TiN(111), with a full layer of O in the places of the next N, and H on one O in three, carrying the product of O-H* + CoCp2 → O-Co(C5H5)* + CpH, reaction Co(C5H5)* + H2 → CoH(C5H5)* + H* (with that H on an atom that held the fragment), 0.93 nm² periodic slab, gas held at 10 Pa | transition-state theory on optB88-vdW//r2SCAN+rVV10 (remark: not checked against measurements; the precursor's own reaction is doubtful; the reference surface isn't in its lowest form; with estimated vibrations) | log10 of the rate constant of the reaction from the adsorbed state in s⁻¹ (250 °C): 4.5
amorphous Si2N2O with 1.7 NH2, 3.4 OH and 3.4 NH per nm², reaction O-[C3H9Si]* + Ru(EtCp)2 → O-Ru(EtCp)* + [C3H9Si]EtCp (Ru(EtCp)2 = bis(ethylcyclopentadienyl)ruthenium) at a full inhibitor layer of (dimethylamino)trimethylsilane (bound by SiMe3(NMe2) + H* → SiC3H9* + C2H7N; 2.5 per nm²), 1.18 nm² cell, gas at 10 Pa | transition-state theory on optB88-vdW//r2SCAN+rVV10 (remark: not checked against measurements; from a constrained structure, not a true saddle; its edge-sharing tetrahedra may be unusually reactive; one patch of a glass that a learned potential made; the slab has a lower form; with estimated vibrations) | log10 of the rate constant of the reaction from the adsorbed state in s⁻¹ (250 °C): -38.6
clean Ru(0001), reaction imidazole → N2C3H3* + H* (by N-H scission), 1.01 nm² periodic slab, gas held at 10 Pa | transition-state theory on optB88-vdW//r2SCAN+rVV10 (remark: r2SCAN+rVV10 missed its lab check on sticking probabilities; with estimated vibrations) | log10 of the rate constant of the reaction from the adsorbed state in s⁻¹ (250 °C): 7.3
amorphous SiO₂ with 4.1×10¹⁴ OH/cm², reaction O-[C3H9Si]* + Ni(dmap)2 → O-Ni(dmap)* + [C3H9Si]dmap (Ni(dmap)2 = bis(1-dimethylamino-2-propoxo)nickel) at a full inhibitor layer of (dimethylamino)trimethylsilane (bound by SiMe3(NMe2) + H* → SiC3H9* + C2H7N; 2.8 per nm²), less one molecule per cell,, 1.45 nm² periodic slab, gas held at 10 Pa | transition-state theory on HSE06-D3(BJ)//r2SCAN+rVV10 (remark: not checked against measurements; one patch of a glass that a learned potential made; the slab has a lower form; with estimated vibrations) | log10 of the rate constant of the reaction from the adsorbed state in s⁻¹ (250 °C): -18.5
clean Cu(111), reaction [C8H17O3P]H* + Ru(EtCp)2 → [C8H17O3P]Ru(EtCp)* + EtCpH (Ru(EtCp)2 = bis(ethylcyclopentadienyl)ruthenium) at a full inhibitor layer of octylphosphonic acid (bound by OctPO3H2 → PC8H18O3* + ½ H2; 5.4 per nm²), less one molecule per cell,, 1.48 nm² periodic slab, gas held at 10 Pa | transition-state theory on rev-vdW-DF2//r2SCAN+rVV10 (remark: not checked against measurements; from a constrained structure, not a true saddle; the reference layer relaxed to a lower form; with estimated vibrations) | log10 of the rate constant of the reaction from the adsorbed state in s⁻¹ (250 °C): -57.4
unpassivated (010)-oriented NiSi (Pnma axes, with b the smallest lattice constant), reaction Hf(NMe2)4 → Hf(NMe2)3* + NMe2* (Hf(NMe2)4 = tetrakis(dimethylamido)hafnium) at a full inhibitor layer of butanethiol (bound by BuSH → C4H9S* + H*; 4.4 per nm²), less one molecule per cell,, 1.13 nm² periodic slab, gas held at 10 Pa | transition-state theory on rev-vdW-DF2//r2SCAN+rVV10 (remark: not checked against measurements; crowded by its periodic images; from a constrained structure, not a true saddle; the reference layer relaxed to a lower form; the slab has a lower form; with estimated vibrations) | log10 of the rate constant of the reaction from the adsorbed state in s⁻¹ (250 °C): -27.9
wurtzite CoO(0001) with 5.7 bridging OH per nm² (a model of native cobalt oxide), reaction [C6H6N]* + Ru(tmm)(CO)3 → [C6H6N]Ru(tmm)(CO)2* + CO (Ru(tmm)(CO)3 = tricarbonyl(trimethylenemethane)ruthenium) at a full inhibitor layer of aniline (bound by aniline + OH* → C6H6N* + H2O; 3.6 per nm²), 1.40 nm² periodic slab, gas held at 10 Pa | transition-state theory on rev-vdW-DF2//r2SCAN+rVV10 (remark: not checked against measurements; from a constrained structure, not a true saddle; this method nearly closes the oxide's gap; with estimated vibrations) | log10 of the rate constant of the reaction from the adsorbed state in s⁻¹ (250 °C): -28.3
OH-covered m-HfO₂(1̄11) (terminal hydroxyls: 2.3 nm⁻², bridging hydroxyls: 2.3 nm⁻²), reaction RuCp2 → Ru(C5H5)* + C5H5* (RuCp2 = bis(cyclopentadienyl)ruthenium), 1.31 nm² periodic slab, gas held at 10 Pa | transition-state theory on rev-vdW-DF2//r2SCAN+rVV10 (remark: this method missed its lab check on sticking probabilities; the adsorbed and transition states count from slightly different forms of the surface; with estimated vibrations) | log10 of the rate constant of the reaction from the adsorbed state in s⁻¹ (250 °C): -6.9
pristine cubic TaN(100), distorted, reaction HfCp2Cl2 → Hf(C5H5)Cl2* + C5H5* (HfCp2Cl2 = dichlorobis(cyclopentadienyl)hafnium), 1.54 nm² periodic slab, gas held at 10 Pa | transition-state theory on optB88-vdW//r2SCAN+rVV10 (remark: r2SCAN+rVV10 missed its lab check on sticking probabilities; a higher saddle may lie on the way; a structure isn't fully relaxed; its electronic state is in doubt; the ideal slab's distortion is peculiar to this cell; the saddle covers only part of the step; with estimated vibrations) | log10 of the rate constant of the reaction from the adsorbed state in s⁻¹ (250 °C): 9.3
clean W(110), reaction [C2H5O]* + HfI4 → I* + [C2H5O]HfI3 at a full inhibitor layer of ethanol (bound by EtOH → C2H5O* + ½ H2; 6.7 per nm²), less one molecule per cell,, 1.48 nm² periodic slab, gas held at 10 Pa | transition-state theory on rev-vdW-DF2//r2SCAN+rVV10 (remark: not checked against measurements; from a constrained structure, not a true saddle; the reference layer relaxed to a lower form; the top may be a constrained point on the way into the layer; with estimated vibrations) | log10 of the rate constant of the reaction from the adsorbed state in s⁻¹ (250 °C): -6.3
hydroxylated m-ZrO₂(1̄11) slab carrying 4.5 bridging OH per nm², reaction [C5H7O2]* + Zr(NMe2)4 → NMe2* + [C5H7O2]Zr(NMe2)3* (Zr(NMe2)4 = tetrakis(dimethylamido)zirconium) at a full inhibitor layer of acetylacetone (enol) (bound by Hacac + OH* → C5H7O2* + H2O; 3.0 per nm²), 1.33 nm² periodic slab, gas held at 10 Pa | transition-state theory on optB88-vdW//r2SCAN+rVV10 (remark: not checked against measurements; a higher saddle may lie on the way; an unconfirmed saddle; with estimated vibrations) | log10 of the rate constant of the reaction from the adsorbed state in s⁻¹ (250 °C): -18.1
bare Mo(110), reaction MoF6 → MoF5* + F* at a full inhibitor layer of acetylacetone (enol) (bound by Hacac → C5H7O2* + ½ H2; 3.3 per nm²), 1.54 nm² cell, gas at 10 Pa | transition-state theory on optB88-vdW//r2SCAN+rVV10 (remark: not checked against measurements; each molecule is taken to wait as the bound ion; the adsorbed precursor is ionized, so this holds only at about one per cell; with estimated vibrations) | log10 of the rate constant of the reaction from the adsorbed state in s⁻¹ (400 °C): -1.3
amorphous Si₃N₄ with 4.3 NH₂ and 4.3 NH per 100 Å² of surface, reaction N-H* + Ru(EtCp)2 → N-Ru(EtCp)* + EtCpH (Ru(EtCp)2 = bis(ethylcyclopentadienyl)ruthenium) at a full inhibitor layer of 1,2-ethanedithiol (bound by ethanedithiol + NH2* → C2H5S2* + NH3; 3.4 per nm²), 1.16 nm² periodic slab, gas held at 10 Pa | transition-state theory on rev-vdW-DF2//r2SCAN+rVV10 (remark: not checked against measurements; an unconfirmed saddle; crowded by its periodic images; its edge-sharing tetrahedra may be unusually reactive; one patch of a glass that a learned potential made; the reference layer relaxed to a lower form; the slab has a lower form; with estimated vibrations) | log10 of the rate constant of the reaction from the adsorbed state in s⁻¹ (250 °C): -17.8
amorphous MoO3 with 4.1 OH per nm² (a model of molybdenum's native oxide), reaction MoCl5 → MoCl4* + Cl* at a full inhibitor layer of acetic acid (bound by AcOH + OH* → C2H3O2* + H2O; 4.1 per nm²), less one molecule per cell,, 1.46 nm² cell, gas at 10 Pa | transition-state theory on optB88-vdW//r2SCAN+rVV10 (remark: not checked against measurements; from a constrained structure, not a true saddle; may be too low, as electrons probably enter the slab's coarsely sampled conduction band; one patch of a glass that a learned potential made; the reference layer relaxed to a lower form; with estimated vibrations) | log10 of the rate constant of the reaction from the adsorbed state in s⁻¹ (400 °C): 10.4
disordered RuO2 layer on Ru(0001), with 3.8 OH per nm² (a model of ruthenium's native oxide), reaction O-H* + Ru(EtCp)2 → O-Ru(EtCp)* + EtCpH (Ru(EtCp)2 = bis(ethylcyclopentadienyl)ruthenium) at a full inhibitor layer of pyridine (bound by pyridine → pyridine*; 1.9 per nm²), less one molecule per cell,, 1.57 nm² cell, gas at 10 Pa | transition-state theory on optB88-vdW//r2SCAN+rVV10 (remark: not checked against measurements; its electronic state is in doubt; one patch of a glass that a learned potential made; with estimated vibrations) | log10 of the rate constant of the reaction from the adsorbed state in s⁻¹ (250 °C): -3.9
amorphous Ta₂O₅ with 4.7×10¹⁴ OH/cm², reaction O-H* + SiMe3(NMe2) → O-SiMe3* + HNMe2 (SiMe3(NMe2) = (dimethylamino)trimethylsilane), 1.27 nm² periodic slab, gas held at 10 Pa | transition-state theory on ωB97M-V//r2SCAN+rVV10 (remark: r2SCAN+rVV10 missed its lab check on sticking probabilities; a lower path may exist; one patch of a glass that a learned potential made; the slab has a lower form) | log10 of the rate constant of the reaction from the adsorbed state in s⁻¹ (250 °C): 5.7 | log10 of the reverse rate constant in s⁻¹ (250 °C): 1.6 | log10 of the reaction probability per collision (250 °C): -1.4